Q: What does DFT-PBEsol give for hexagonal NaZnP (P6̄m2)?
A: The V/N is 20 Å^3/atom.

Q: What does BLYP give for CsRhS2 (R-3m)?
A: The CBM effective mass is 0.42 mₑ.